Relaxed structures from a DFT study of the reaction O-H* + LaCp3 → O-La(C5H5)2* + CpH (first ligand exchange) on hydroxylated α-Al2O3(0001), with 15.3 bridging OH per nm²

They can include metastable forms, forms that only their symmetry keeps from distorting, and reference structures, such as a clean host or a free molecule. Many lattices were held, and may come from another functional. Learned potentials proposed many of the starting structures, and made any amorphous part.

A free molecule (15 C, 15 H and 1 La atoms), relaxed in r2SCAN+rVV10:
31
pbc="F F F"
La -0.01 0.006 0.005
C -1.025 1.34 -2.295
C 0.329 1.73 -2.212
C 0.477 2.564 -1.077
C -0.782 2.677 -0.453
C -1.711 1.914 -1.203
H -1.459 0.708 -3.057
H 1.109 1.467 -2.916
H 1.394 3.04 -0.753
H -1.003 3.255 0.435
H -2.77 1.818 -0.996
C 1.741 -0.728 2.091
C 2.165 0.57 1.717
C 1.172 1.487 2.122
C 0.127 0.759 2.728
C 0.482 -0.612 2.714
H 2.292 -1.647 1.934
H 3.104 0.82 1.237
H 1.204 2.56 1.987
H -0.774 1.179 3.16
H -0.105 -1.426 3.121
C -1.471 -2.416 -0.01
C -1.597 -1.903 -1.324
C -0.337 -1.994 -1.949
C 0.571 -2.559 -1.02
C -0.135 -2.831 0.172
H -2.269 -2.506 0.717
H -2.505 -1.521 -1.773
H -0.105 -1.693 -2.963
H 1.615 -2.783 -1.205
H 0.277 -3.274 1.068

A slab (49 Al, 15 C, 36 H, 1 La and 84 O atoms), relaxed in r2SCAN+rVV10 with the first 35 atoms held:
185
Lattice="12.5758 0 0 -6.2879 10.891 0 0 0 25" pbc="T T F"
Al 0.001 0 6
Al 8.085 1.556 6
Al 3.594 3.112 6
Al -0.897 4.668 6
Al 7.187 6.224 6
Al 2.696 7.78 6
Al -1.796 9.335 6
O 11.002 0.59 6.137
O 1.299 1.069 6.137
O 3.871 1.453 6.137
O 6.511 2.146 6.137
O 9.383 2.625 6.137
O -0.621 3.009 6.137
O 2.019 3.702 6.137
O 4.892 4.181 6.137
O 7.464 4.565 6.137
O -2.472 5.258 6.137
O 0.401 5.737 6.137
O 2.972 6.121 6.137
O 5.612 6.814 6.137
O -4.091 7.293 6.137
O -1.519 7.677 6.137
O 1.121 8.369 6.137
O 3.994 8.848 6.137
O 6.565 9.233 6.137
O -3.37 9.925 6.137
O -0.498 10.404 6.137
O 2.074 10.788 6.137
Al 5.39 1.038 7.002
Al 0.899 2.594 7.002
Al 8.984 4.149 7.002
Al 4.492 5.705 7.002
Al 0.001 7.261 7.002
Al -4.49 8.817 7.002
Al 3.594 10.373 7.002
Al 2.696 0.519 7.279
Al 10.78 2.076 7.279
Al 6.289 3.63 7.278
Al 1.797 5.188 7.282
Al -2.694 6.741 7.278
Al 5.39 8.299 7.278
Al 0.899 9.854 7.278
O 4.276 0.067 8.281
O 6.785 0.557 8.277
O 9.598 0.932 8.274
O -0.214 1.628 8.277
O 2.296 2.121 8.282
O 5.106 2.487 8.278
O 7.87 3.175 8.277
O 10.384 3.668 8.276
O 0.616 4.049 8.286
O 3.375 4.735 8.282
O 5.887 5.224 8.271
O 8.701 5.597 8.272
O -1.111 6.29 8.284
O 1.397 6.782 8.281
O 4.207 7.153 8.276
O 6.971 7.846 8.274
O -3.093 8.337 8.274
O -0.283 8.711 8.278
O 2.479 9.401 8.276
O 4.994 9.897 8.27
O -4.773 10.269 8.274
Al 0.002 0.006 9.143
Al 8.085 1.552 9.15
Al 7.186 6.217 9.142
Al 2.696 7.779 9.148
Al -1.796 9.332 9.149
Al 3.596 3.115 9.151
Al -0.9 4.667 9.16
Al 5.386 1.035 9.609
Al 0.904 2.607 9.611
Al 8.982 4.143 9.605
Al 4.487 5.706 9.608
Al -0.001 7.262 9.61
Al -4.493 8.815 9.601
Al 3.594 10.375 9.6
O 7.46 4.78 10.446
O 5.801 6.698 10.45
O 8.293 7.179 10.446
O 3.821 8.744 10.443
O 6.566 9.456 10.45
O 8.362 0.124 10.453
O 11.187 0.476 10.454
O 1.111 0.967 10.461
O 3.862 1.681 10.462
O 6.696 2.027 10.461
O 9.199 2.516 10.463
O -0.611 3.234 10.472
O 2.199 3.61 10.494
O 4.704 4.073 10.46
O -2.285 5.133 10.456
O 0.217 5.65 10.498
O 2.975 6.347 10.472
O -1.526 7.898 10.464
O 1.308 8.261 10.467
O -3.186 9.815 10.453
O -0.684 10.292 10.47
Al 2.693 0.516 11.378
Al 10.782 2.073 11.384
Al 6.295 3.616 11.381
Al 1.805 5.233 11.446
Al -2.725 6.724 11.367
Al 5.411 8.292 11.381
Al 0.911 9.856 11.378
Al 8.067 1.568 11.721
Al 3.584 3.147 11.711
Al -0.901 4.685 11.736
Al 7.154 6.226 11.707
Al 2.728 7.819 11.707
Al -1.824 9.353 11.713
Al 6.257 10.879 11.704
H 0.413 2.001 12.534
O 8.687 5.75 12.548
O 4.254 7.333 12.528
O 6.932 0.428 12.595
H 4.807 0.615 12.648
O 9.613 1.098 12.561
O -0.421 1.516 12.604
O 2.407 2.042 12.593
O 5.106 2.637 12.556
O 7.658 3.084 12.619
O -2.016 3.548 12.614
O 6.035 5.085 12.573
O -1.382 6.212 12.595
H -0.768 6.957 12.578
O 6.779 7.756 12.604
O -2.97 8.23 12.578
H 7.551 8.347 12.632
O -0.275 8.837 12.587
O 2.292 9.341 12.587
O 5.142 9.766 12.597
H 3.028 9.977 12.629
O -4.767 10.455 12.552
O -2.228 10.881 12.613
H 8.402 3.71 12.657
O 0.632 4.39 12.672
O 3.186 4.649 12.67
H 3.943 5.264 12.695
O 1.696 6.703 12.693
H 0.879 7.172 12.89
H 1.003 3.566 13
H 6.387 4.82 13.429
H 5.505 9.488 13.443
H 7.278 0.172 13.455
H 9.769 1.336 13.477
H 2.748 1.781 13.455
H 5.262 2.897 13.466
H -1.638 3.286 13.458
H 8.856 5.975 13.464
H 4.329 7.55 13.46
H -2.689 7.999 13.468
H -0.183 9.142 13.497
H -4.596 10.63 13.479
H 5.436 6.393 14.343
H 0.903 2.212 14.455
H -0.647 7.083 14.544
H 1.604 8.644 14.66
H 5.364 3.844 15.228
C 5.037 6.064 15.288
C 1.04 2.7 15.406
C -0.021 7.275 15.403
C 1.145 8.093 15.473
La 2.146 5.415 15.611
H -0.911 3.751 15.679
C 5.014 4.726 15.754
H 3.068 2.02 16.05
C 0.059 3.468 16.07
C 2.155 2.566 16.259
C 4.562 6.89 16.32
H 4.487 7.968 16.28
C -0.228 6.702 16.667
C 1.637 8.008 16.788
H -1.043 6.044 16.932
C 4.553 4.738 17.082
H 2.503 8.525 17.176
C 0.558 3.784 17.351
C 4.238 6.07 17.428
C 1.85 3.237 17.466
C 0.813 7.127 17.52
H 4.468 3.876 17.726
H 0.044 4.341 18.12
H 2.473 3.291 18.347
H 3.863 6.408 18.385
H 0.932 6.864 18.564

A slab (49 Al, 15 C, 36 H, 1 La and 84 O atoms), relaxed in r2SCAN+rVV10 with the first 35 atoms held:
185
Lattice="12.5758 0 0 -6.2879 10.891 0 0 0 25" pbc="T T F"
Al 0.001 0 6
Al 8.085 1.556 6
Al 3.594 3.112 6
Al -0.897 4.668 6
Al 7.187 6.224 6
Al 2.696 7.78 6
Al -1.796 9.335 6
O 11.002 0.59 6.137
O 1.299 1.069 6.137
O 3.871 1.453 6.137
O 6.511 2.146 6.137
O 9.383 2.625 6.137
O -0.621 3.009 6.137
O 2.019 3.702 6.137
O 4.892 4.181 6.137
O 7.464 4.565 6.137
O -2.472 5.258 6.137
O 0.401 5.737 6.137
O 2.972 6.121 6.137
O 5.612 6.814 6.137
O -4.091 7.293 6.137
O -1.519 7.677 6.137
O 1.121 8.369 6.137
O 3.994 8.848 6.137
O 6.565 9.233 6.137
O -3.37 9.925 6.137
O -0.498 10.404 6.137
O 2.074 10.788 6.137
Al 5.39 1.038 7.002
Al 0.899 2.594 7.002
Al 8.984 4.149 7.002
Al 4.492 5.705 7.002
Al 0.001 7.261 7.002
Al -4.49 8.817 7.002
Al 3.594 10.373 7.002
Al 2.695 0.52 7.278
Al 10.781 2.076 7.278
Al 6.289 3.631 7.278
Al 1.795 5.186 7.282
Al -2.694 6.74 7.277
Al 5.39 8.299 7.28
Al 0.9 9.854 7.278
O 4.28 0.067 8.281
O 6.789 0.557 8.277
O 9.6 0.93 8.274
O -0.213 1.623 8.277
O 2.299 2.118 8.277
O 5.108 2.488 8.278
O 7.868 3.176 8.275
O 10.38 3.669 8.27
O 0.616 4.048 8.281
O 3.374 4.736 8.286
O 5.884 5.226 8.274
O 8.697 5.6 8.269
O -1.113 6.292 8.279
O 1.399 6.785 8.281
O 4.202 7.153 8.285
O 6.969 7.848 8.275
O -3.092 8.339 8.274
O -0.279 8.712 8.279
O 2.479 9.4 8.283
O 4.993 9.894 8.276
O -4.771 10.268 8.274
Al 0.006 0.003 9.149
Al 8.09 1.555 9.145
Al 3.596 3.11 9.15
Al 7.183 6.22 9.142
Al -1.795 9.333 9.145
Al -0.906 4.666 9.164
Al 2.692 7.777 9.158
Al 5.392 1.034 9.607
Al 0.898 2.601 9.609
Al 8.982 4.15 9.602
Al 4.478 5.709 9.614
Al -0.003 7.262 9.602
Al -4.491 8.821 9.601
Al 3.602 10.373 9.604
O 7.459 4.787 10.444
O -2.288 5.133 10.448
O 8.29 7.184 10.441
O 8.369 0.122 10.454
O 11.192 0.478 10.46
O 1.126 0.969 10.459
O 3.877 1.678 10.462
O 6.697 2.028 10.463
O 9.194 2.516 10.452
O -0.619 3.238 10.451
O 2.204 3.586 10.483
O 4.702 4.079 10.468
O 0.211 5.65 10.469
O 2.956 6.338 10.496
O 5.795 6.704 10.458
O -1.523 7.903 10.457
O 1.307 8.252 10.482
O 3.82 8.74 10.461
O 6.575 9.467 10.455
O -3.179 9.818 10.455
O -0.672 10.29 10.472
Al 2.707 0.519 11.384
Al 10.777 2.085 11.368
Al 6.299 3.627 11.376
Al 1.74 5.167 11.421
Al -2.723 6.718 11.352
Al 5.418 8.312 11.383
Al 0.926 9.854 11.367
Al -0.007 0.041 11.717
Al 8.066 1.573 11.712
Al 3.583 3.139 11.711
Al 7.156 6.244 11.707
Al 2.735 7.795 11.728
Al -1.818 9.339 11.704
Al -0.871 4.682 11.76
O 8.682 5.759 12.549
O 6.944 0.422 12.602
H 4.858 0.582 12.633
O 9.606 1.1 12.563
O -0.416 1.582 12.576
O 2.507 2.003 12.646
H 0.288 2.257 12.581
O 5.12 2.671 12.567
O 7.669 3.091 12.613
O -2.046 3.555 12.595
H 8.426 3.704 12.641
O 3.156 4.678 12.63
O 6.06 5.095 12.592
H 3.904 5.305 12.643
O -1.406 6.215 12.565
O 4.267 7.325 12.555
O 6.784 7.776 12.605
O -2.975 8.232 12.566
H 7.557 8.368 12.626
O -0.264 8.827 12.602
O 2.29 9.326 12.605
O 5.168 9.793 12.613
O -4.756 10.469 12.571
O -2.189 10.862 12.62
O 0.625 4.331 12.674
O 1.633 6.735 12.75
H -0.789 6.945 12.665
H 3.034 9.954 12.65
H 0.851 7.31 12.811
H 7.36 0.167 13.431
H 3.002 1.648 13.395
H -1.627 3.282 13.418
H 6.5 4.798 13.395
H 5.587 9.463 13.415
H 9.757 1.404 13.46
H 5.289 2.95 13.469
H 8.866 6.001 13.458
H 4.39 7.525 13.485
H -2.725 7.99 13.461
H -0.171 9.236 13.468
H -4.614 10.725 13.485
H 1.134 1.898 14.411
H 4.951 5.548 14.36
H -1.959 4.959 14.633
La 1.548 5.009 14.73
H -0.913 7.421 14.733
H 11.626 0.35 14.982
C 4.373 5.398 15.255
C 0.753 1.61 15.383
H 11.196 1.993 15.372
C -1.271 5.319 15.384
C -0.711 6.616 15.426
H 4.368 3.178 15.522
C -0.665 1.196 15.624
H 3.868 7.491 15.848
C 4.049 4.162 15.852
C 3.789 6.424 16.03
C 1.444 1.484 16.538
C -0.773 4.605 16.495
C 0.123 6.702 16.565
H 2.502 1.675 16.672
H -1.027 3.593 16.784
H 0.683 7.574 16.879
C 3.286 4.433 17.019
C 11.887 0.86 17.078
C 3.144 5.825 17.13
C 0.08 5.457 17.223
H 11.004 0.532 17.611
C 0.547 1.028 17.593
H 2.905 3.705 17.722
H 2.62 6.348 17.917
H 0.607 5.19 18.128
H 0.841 0.852 18.62

A slab (49 Al, 15 C, 36 H, 1 La and 84 O atoms), relaxed in r2SCAN+rVV10 with the first 35 atoms held:
185
Lattice="12.5758 0 0 -6.2879 10.891 0 0 0 25" pbc="T T F"
Al 0.001 0 6
Al 8.085 1.556 6
Al 3.594 3.112 6
Al -0.897 4.668 6
Al 7.187 6.224 6
Al 2.696 7.78 6
Al -1.796 9.335 6
O 11.002 0.59 6.137
O 1.299 1.069 6.137
O 3.871 1.453 6.137
O 6.511 2.146 6.137
O 9.383 2.625 6.137
O -0.621 3.009 6.137
O 2.019 3.702 6.137
O 4.892 4.181 6.137
O 7.464 4.565 6.137
O -2.472 5.258 6.137
O 0.401 5.737 6.137
O 2.972 6.121 6.137
O 5.612 6.814 6.137
O -4.091 7.293 6.137
O -1.519 7.677 6.137
O 1.121 8.369 6.137
O 3.994 8.848 6.137
O 6.565 9.233 6.137
O -3.37 9.925 6.137
O -0.498 10.404 6.137
O 2.074 10.789 6.137
Al 5.391 1.038 7.002
Al 0.899 2.594 7.002
Al 8.984 4.149 7.002
Al 4.492 5.705 7.002
Al 0.001 7.261 7.002
Al -4.491 8.817 7.002
Al 3.594 10.373 7.002
Al 2.696 0.516 7.278
Al 10.779 2.074 7.279
Al 6.291 3.63 7.279
Al 1.796 5.189 7.278
Al -2.694 6.743 7.279
Al 5.391 8.298 7.277
Al 0.897 9.856 7.278
O 4.276 0.072 8.279
O 6.786 0.562 8.277
O 9.597 0.933 8.277
O -0.215 1.625 8.279
O 2.295 2.12 8.284
O 5.107 2.491 8.28
O 7.873 3.177 8.28
O 10.387 3.668 8.282
O 0.617 4.044 8.286
O 3.377 4.733 8.282
O 5.889 5.222 8.275
O 8.705 5.594 8.277
O -1.111 6.288 8.278
O 1.397 6.782 8.278
O 4.206 7.152 8.275
O 6.972 7.842 8.274
O -3.094 8.339 8.269
O -0.284 8.713 8.273
O 2.476 9.405 8.273
O 4.99 9.893 8.268
O -4.777 10.268 8.271
Al 3.6 3.113 9.144
Al 7.193 6.218 9.149
Al 2.692 7.785 9.146
Al 6.286 10.886 9.14
Al 8.085 1.555 9.155
Al -0.898 4.671 9.154
Al -1.798 9.335 9.153
Al 5.39 1.036 9.612
Al 0.9 2.591 9.602
Al 8.989 4.148 9.613
Al 4.493 5.71 9.599
Al -0.01 7.275 9.608
Al -4.487 8.806 9.605
Al 3.582 10.373 9.603
O 5.806 6.688 10.448
O -1.529 7.896 10.443
O 3.807 8.74 10.439
O 6.559 9.441 10.446
O -3.186 9.819 10.442
O 8.356 0.128 10.46
O 11.184 0.465 10.452
O 1.106 0.957 10.458
O 3.859 1.691 10.463
O 6.695 2.039 10.467
O 9.206 2.519 10.47
O -0.601 3.224 10.485
O 2.197 3.613 10.488
O 4.7 4.083 10.474
O 7.469 4.78 10.462
O -2.271 5.137 10.474
O 0.211 5.637 10.475
O 2.966 6.345 10.458
O 8.303 7.172 10.45
O 1.306 8.266 10.46
O -0.689 10.299 10.462
Al 2.69 0.508 11.365
Al 10.785 2.056 11.389
Al 6.3 3.627 11.392
Al 1.797 5.236 11.36
Al -2.681 6.742 11.402
Al 5.392 8.268 11.368
Al 0.892 9.868 11.409
Al 8.07 1.578 11.73
Al 3.59 3.145 11.704
Al -0.898 4.664 11.728
Al 7.184 6.232 11.714
Al 2.68 7.824 11.712
Al -1.817 9.346 11.723
Al 6.246 10.844 11.701
O 4.216 7.296 12.49
O -0.266 8.902 12.542
O -4.769 10.456 12.542
O 4.037 0.004 12.602
O 6.926 0.465 12.596
H 4.804 0.603 12.647
O 9.613 1.095 12.564
O -0.434 1.471 12.608
H 0.425 1.911 12.579
O 2.371 2.073 12.571
O 5.099 2.663 12.572
O 7.663 3.1 12.627
O -1.992 3.527 12.628
O 6.043 5.108 12.601
H 3.96 5.295 12.643
O 8.712 5.768 12.586
O -1.257 6.205 12.588
O 1.562 6.689 12.645
H 0.642 7.029 12.634
O 6.765 7.751 12.604
O -2.962 8.22 12.551
H 7.533 8.349 12.626
O 2.284 9.339 12.608
O 5.124 9.734 12.59
H 3.032 9.962 12.634
H 1.04 3.425 12.716
H 8.403 3.732 12.671
O 0.678 4.325 12.676
O 3.191 4.685 12.667
H 6.432 4.828 13.436
H 4.352 7.508 13.413
H 5.465 9.463 13.448
H 7.221 0.164 13.459
H 9.773 1.323 13.482
H 2.65 1.815 13.457
H 5.278 2.879 13.489
H -1.622 3.268 13.478
H 8.85 6.081 13.488
H -1.485 6.182 13.534
H -2.705 8.049 13.476
H -0.216 8.877 13.507
H -4.558 10.535 13.473
H 0.589 1.925 14.479
H 5.14 6.46 14.63
H 3.215 8.428 14.742
La 1.865 5.262 14.908
H -2.245 9.432 15.14
C 0.971 2.496 15.309
H -3.754 7.207 15.319
H 3.155 1.967 15.41
C 4.364 6.592 15.375
C -2.672 7.252 15.422
C 3.393 7.623 15.448
C -1.885 8.434 15.369
C -0.568 8.097 15.693
C 2.304 2.524 15.794
C -1.834 6.185 15.78
H 0.251 8.797 15.809
C -0.516 6.696 15.943
H -2.16 5.179 16.011
H -0.886 3.433 16.086
C 0.181 3.275 16.17
C 4.208 5.762 16.504
H 0.213 6.228 16.604
C 2.651 7.422 16.634
H 4.823 4.905 16.744
C 2.314 3.287 16.981
H 1.849 8.049 16.997
C 1.012 3.77 17.203
C 3.153 6.28 17.283
H 3.172 3.46 17.612
H 0.691 4.377 18.04
H 2.796 5.879 18.222

A slab (49 Al, 15 C, 36 H, 1 La and 84 O atoms), relaxed in r2SCAN+rVV10 with the first 35 atoms held:
185
Lattice="12.5758 0 0 -6.2879 10.891 0 0 0 25" pbc="T T F"
Al 0.001 0 6
Al 8.085 1.556 6
Al 3.594 3.112 6
Al -0.897 4.668 6
Al 7.187 6.224 6
Al 2.696 7.78 6
Al -1.796 9.335 6
O 11.002 0.59 6.137
O 1.299 1.069 6.137
O 3.871 1.453 6.137
O 6.511 2.146 6.137
O 9.383 2.625 6.137
O -0.621 3.009 6.137
O 2.019 3.702 6.137
O 4.892 4.181 6.137
O 7.464 4.565 6.137
O -2.472 5.258 6.137
O 0.401 5.737 6.137
O 2.972 6.121 6.137
O 5.612 6.814 6.137
O -4.091 7.293 6.137
O -1.519 7.677 6.137
O 1.121 8.369 6.137
O 3.994 8.848 6.137
O 6.565 9.233 6.137
O -3.37 9.925 6.137
O -0.498 10.404 6.137
O 2.074 10.789 6.137
Al 5.391 1.038 7.002
Al 0.899 2.594 7.002
Al 8.984 4.149 7.002
Al 4.492 5.705 7.002
Al 0.001 7.261 7.002
Al -4.491 8.817 7.002
Al 3.594 10.373 7.002
Al 2.695 0.52 7.279
Al 10.78 2.075 7.277
Al 6.288 3.632 7.279
Al 1.798 5.186 7.28
Al -2.696 6.741 7.277
Al 5.392 8.299 7.279
Al 0.899 9.855 7.278
O 4.279 0.067 8.279
O 6.787 0.557 8.278
O 9.595 0.931 8.275
O -0.214 1.626 8.272
O 2.3 2.12 8.277
O 5.106 2.487 8.281
O 7.869 3.177 8.277
O 10.381 3.667 8.271
O 0.618 4.047 8.283
O 3.376 4.738 8.284
O 5.887 5.227 8.275
O 8.701 5.598 8.272
O -1.108 6.287 8.283
O 1.399 6.783 8.284
O 4.206 7.156 8.279
O 6.972 7.846 8.273
O -3.091 8.336 8.273
O -0.282 8.71 8.281
O 2.476 9.403 8.283
O 4.99 9.896 8.272
O -4.772 10.266 8.268
Al 0.006 0.003 9.141
Al 8.085 1.556 9.145
Al 7.187 6.223 9.15
Al -1.801 9.334 9.143
Al 3.595 3.114 9.157
Al -0.902 4.657 9.15
Al 2.699 7.783 9.152
Al 5.386 1.039 9.608
Al 0.904 2.59 9.611
Al 8.979 4.147 9.603
Al 4.496 5.709 9.609
Al -0.002 7.258 9.603
Al -4.496 8.819 9.603
Al 3.6 10.381 9.606
O 11.19 0.491 10.449
O 1.118 0.958 10.441
O 7.462 4.796 10.445
O -2.282 5.131 10.449
O 8.294 7.183 10.449
O 6.563 9.46 10.443
O 8.36 0.126 10.465
O 3.867 1.664 10.469
O 6.698 2.035 10.462
O 9.206 2.517 10.457
O -0.614 3.236 10.464
O 2.21 3.591 10.476
O 4.7 4.077 10.466
O 0.224 5.64 10.49
O 2.974 6.349 10.478
O 5.798 6.713 10.455
O -1.523 7.887 10.463
O 1.304 8.249 10.481
O 3.809 8.747 10.458
O -3.185 9.81 10.452
O -0.682 10.292 10.47
Al 2.688 0.513 11.417
Al 10.784 2.072 11.4
Al 6.304 3.66 11.388
Al 1.811 5.187 11.368
Al -2.727 6.706 11.371
Al 5.409 8.314 11.396
Al 0.908 9.857 11.359
Al -0.003 0.026 11.695
Al 8.076 1.595 11.705
Al 3.619 3.098 11.731
Al -0.901 4.673 11.722
Al 7.154 6.259 11.725
Al 2.722 7.81 11.723
Al -1.84 9.315 11.695
O -0.377 1.574 12.546
O 8.684 5.747 12.549
H 4.874 0.443 12.645
O 6.896 0.476 12.614
O 9.585 1.108 12.583
O 2.462 2.021 12.586
O 5.161 2.762 12.59
O 7.676 3.11 12.597
H 0.773 3.286 12.637
O -2.021 3.555 12.616
O 3.185 4.662 12.621
O 6.013 5.142 12.564
H 3.975 5.242 12.645
O -1.377 6.179 12.591
H -0.784 6.935 12.631
O 4.243 7.346 12.557
O 6.773 7.786 12.613
O -2.964 8.196 12.569
O -0.266 8.843 12.578
O 2.257 9.336 12.609
O 5.137 9.802 12.573
O -4.766 10.453 12.559
O -2.223 10.812 12.631
H 8.42 3.734 12.651
O 0.655 4.262 12.651
O 1.647 6.664 12.708
H 7.514 8.416 12.651
H 3.012 9.952 12.657
H 0.852 7.204 12.824
H 5.58 1.971 12.937
H 7.302 0.213 13.448
H 6.26 4.832 13.44
H 9.722 1.382 13.494
H -0.553 1.463 13.503
H 2.495 1.8 13.526
H -1.677 3.342 13.493
H 8.866 5.958 13.466
H 4.386 7.562 13.479
H -2.745 8.005 13.484
H -0.17 9.224 13.456
H 5.471 9.609 13.455
H -4.736 10.752 13.482
H -0.566 7.535 14.445
H 4.986 3.693 14.512
La 1.854 5.087 14.893
H 5.12 6.362 14.896
H -1.586 5.182 15.155
H 6.83 9.946 15.247
H 10.75 0.331 15.321
C 4.565 4.25 15.337
C -0.262 6.957 15.299
C 0.397 0.125 15.367
C 11.726 0.799 15.413
C 4.582 5.654 15.515
C 1.411 1.061 15.62
C -0.606 2.152 15.707
C -0.816 5.723 15.689
H 2.462 0.831 15.757
C 0.798 2.328 15.825
H -1.362 2.898 15.922
C 0.718 7.329 16.248
H 1.31 8.237 16.237
H 1.266 3.112 16.418
C 3.849 3.688 16.409
H 3.67 2.633 16.572
C 3.882 5.952 16.707
C -0.192 5.339 16.902
H 3.741 6.936 17.134
C 3.423 4.736 17.255
C 0.735 6.338 17.25
H -0.408 4.448 17.475
H 1.358 6.346 18.132
H 2.867 4.616 18.174

A slab (49 Al, 15 C, 36 H, 1 La and 84 O atoms), relaxed in r2SCAN+rVV10 with the first 35 atoms held:
185
Lattice="12.5758 0 0 -6.2879 10.891 0 0 0 25" pbc="T T F"
Al 0.001 0 6
Al 8.085 1.556 6
Al 3.594 3.112 6
Al -0.897 4.668 6
Al 7.187 6.224 6
Al 2.696 7.78 6
Al -1.796 9.335 6
O 11.002 0.59 6.137
O 1.299 1.069 6.137
O 3.871 1.453 6.137
O 6.511 2.146 6.137
O 9.383 2.625 6.137
O -0.621 3.009 6.137
O 2.019 3.702 6.137
O 4.892 4.181 6.137
O 7.464 4.565 6.137
O -2.472 5.258 6.137
O 0.401 5.737 6.137
O 2.972 6.121 6.137
O 5.612 6.814 6.137
O -4.091 7.293 6.137
O -1.519 7.677 6.137
O 1.121 8.369 6.137
O 3.994 8.848 6.137
O 6.565 9.233 6.137
O -3.37 9.925 6.137
O -0.498 10.404 6.137
O 2.074 10.789 6.137
Al 5.391 1.038 7.002
Al 0.899 2.594 7.002
Al 8.984 4.149 7.002
Al 4.492 5.705 7.002
Al 0.001 7.261 7.002
Al -4.491 8.817 7.002
Al 3.594 10.373 7.002
Al 2.695 0.52 7.279
Al 10.78 2.075 7.278
Al 6.289 3.632 7.277
Al 1.797 5.186 7.279
Al -2.695 6.74 7.277
Al 5.391 8.299 7.279
Al 0.899 9.855 7.278
O 4.279 0.064 8.279
O 6.786 0.555 8.277
O 9.597 0.928 8.274
O -0.213 1.625 8.277
O 2.298 2.118 8.278
O 5.106 2.486 8.276
O 7.867 3.178 8.271
O 10.382 3.668 8.269
O 0.618 4.047 8.284
O 3.375 4.737 8.281
O 5.887 5.229 8.274
O 8.7 5.6 8.27
O -1.107 6.288 8.28
O 1.399 6.783 8.283
O 4.206 7.157 8.277
O 6.97 7.848 8.277
O -3.093 8.336 8.274
O -0.283 8.71 8.282
O 2.478 9.402 8.282
O 4.992 9.896 8.276
O -4.773 10.268 8.274
Al 8.085 1.558 9.143
Al 3.596 3.112 9.15
Al 2.698 7.782 9.149
Al -1.801 9.332 9.142
Al 0.004 0.003 9.15
Al -0.902 4.659 9.154
Al 7.189 6.224 9.151
Al 5.388 1.035 9.605
Al 0.899 2.593 9.614
Al 8.982 4.147 9.602
Al 4.495 5.712 9.605
Al -0.003 7.256 9.603
Al -4.497 8.818 9.605
Al 3.599 10.383 9.61
O 9.2 2.511 10.438
O 7.46 4.796 10.44
O -2.28 5.143 10.437
O 8.354 0.121 10.461
O 11.194 0.489 10.46
O 1.12 0.966 10.463
O 3.868 1.663 10.46
O 6.697 2.03 10.454
O -0.615 3.237 10.464
O 2.21 3.588 10.481
O 4.701 4.078 10.454
O 0.221 5.64 10.489
O 2.978 6.35 10.471
O 5.796 6.711 10.461
O 8.289 7.182 10.451
O -1.528 7.885 10.462
O 1.304 8.251 10.476
O 3.816 8.746 10.46
O 6.571 9.466 10.459
O -3.187 9.812 10.457
O -0.687 10.288 10.476
Al 2.697 0.518 11.404
Al 10.774 2.081 11.407
Al 6.308 3.655 11.371
Al 1.809 5.188 11.373
Al -2.73 6.701 11.368
Al 5.412 8.313 11.393
Al 0.903 9.853 11.364
Al -0.01 0.039 11.716
Al 8.081 1.587 11.7
Al 3.623 3.114 11.715
Al -0.905 4.674 11.731
Al 7.148 6.248 11.732
Al 2.727 7.808 11.716
Al -1.841 9.307 11.696
O 8.682 5.745 12.54
O 6.882 0.475 12.608
O 9.585 1.102 12.569
O -0.382 1.584 12.568
O 2.494 2.019 12.614
O 5.171 2.747 12.562
O 7.678 3.108 12.582
O -2.055 3.566 12.554
H 8.44 3.713 12.619
O 3.186 4.668 12.622
O 6.007 5.126 12.571
H 3.974 5.25 12.645
O -1.384 6.18 12.613
O 4.242 7.342 12.572
O 6.773 7.78 12.618
O -2.979 8.197 12.564
H 7.534 8.387 12.641
O -0.279 8.821 12.582
O 2.261 9.34 12.592
O 5.151 9.794 12.599
O -4.765 10.459 12.581
O -2.229 10.805 12.641
H 4.884 0.411 12.676
H 0.744 3.292 12.667
O 0.652 4.269 12.655
O 1.63 6.657 12.663
H -0.81 6.951 12.681
H 0.828 7.196 12.741
H 2.999 9.976 12.654
H 5.606 1.935 12.841
H 6.26 4.763 13.425
H 5.516 9.523 13.447
H 7.259 0.23 13.462
H 9.747 1.402 13.477
H -0.595 1.539 13.522
H 2.799 1.802 13.501
H -1.948 3.424 13.516
H 8.895 5.884 13.464
H 4.394 7.571 13.49
H -2.768 8.002 13.479
H -0.203 9.128 13.493
H -4.632 10.755 13.484
H 4.494 3.098 14.474
H 1.399 8.547 14.516
H -1.002 7.232 14.74
La 1.75 5.167 14.932
H 9.145 2.359 15.188
H 10.858 0.264 15.277
H 5.144 5.544 15.341
C 1.054 7.915 15.324
C 11.117 1.307 15.426
C 10.215 2.405 15.369
C 4.087 3.572 15.352
C -0.179 7.23 15.44
C -1.652 3.567 15.708
C -0.199 1.799 15.8
H -2.084 4.555 15.811
C 4.424 4.874 15.8
H 0.674 1.195 16.017
C -0.305 3.206 15.97
H 2.71 2.047 16.203
C 3.153 3.034 16.252
C 1.837 7.59 16.451
H 0.367 3.776 16.611
C -0.155 6.501 16.653
H 2.825 7.98 16.664
C 3.727 5.11 17.004
H -0.955 5.892 17.05
C 2.919 3.991 17.271
C 1.084 6.727 17.276
H 3.802 5.997 17.616
H 2.268 3.861 18.126
H 1.397 6.315 18.225
